r²SCAN gives Mo5WNb4 (P4/mmm, No. 123) a volume per atom of 16.5 Å³ per atom. GGA-PBEsol gives PtPd7Ru (Imm2, No. 44) (remark: doubtful) a magnetization M of 0.35 μB/atom.